Compound, Symmetry, Functional, Mean bond length at the Cu site for 8-fold coordination [Å], Mean bond length at the Ag site for 8-fold coordination [Å]
AgCo4CuSn8, C2/m, r2SCAN, 2.739, 2.806